| formula | space group | case | theory | result | experimental value |
|---|---|---|---|---|---|
| La3Pd2Cu9 | Immm | - | r²SCAN+rVV10 | density 8.41 g/cm³; energy above competing phases 60 meV/atom; cohesive energy 4.44 eV/atom; states at Fermi level 0.37 per eV per atom | - |
| LiSbTeO6 | R3 | - | r2SCAN meta-GGA | density 5.92 g/cm³; energy above competing phases 14 meV/atom; cohesive energy 4.04 eV/atom | - |
| SrRhBi2 | P4/nmm | - | r²SCAN+rVV10 | density 9.15 g/cm³; cohesive energy 3.80 eV/atom; states at Fermi level 0.458 per eV per atom | - |
| OsSb2 | Pnnm | - | r²SCAN+rVV10 | density 11.16 g/cm³; energy above competing phases -62 meV/atom; cohesive energy 4.73 eV/atom | density = 11.291 g/cm³ (loellingite) |
| BaZr(AsO4)2 | C2/m | - | r²SCAN+rVV10 | density 4.49 g/cm³; energy above competing phases 4 meV/atom; cohesive energy 5.52 eV/atom | - |
| Li2Mg6Al | Fmmm | - | r2SCAN meta-GGA | density 1.68 g/cm³; energy above competing phases 31 meV/atom; cohesive energy 1.92 eV/atom; states at Fermi level 0.31 per eV per atom | - |
| spinel AgIn5S8 | - | - | r2SCAN meta-GGA | density 4.84 g/cm³; energy above competing phases -13 meV/atom; cohesive energy 3.47 eV/atom | AgIn5S8 (spinel, Fd-3m): density = 4.85 g/cm³ (directly measured, not X-ray) |
| PbMg40Zn7N32 | Cm | no spin | r²SCANh | density 3.50 g/cm³ | - |